DFT results

| crystal | symmetry | method | remark | formation energy from the elements [eV atom⁻¹] |
|---|---|---|---|---|
| LaCuAl | P-6m2 | DFT (PBEsol) | - | -0.3 |
| orthorhombic GeSn₂Se₂Te | Fmm2 | DFT-LDA | doubtful: it includes the strain energy of another functional's geometry | -0.4 |
| GePb2C2Sn | I-4m2 | DFT (PBEsol) | - | 1.0 |
| Ga2B2N3As | R3m | r2SCAN meta-GGA | - | -0.4 |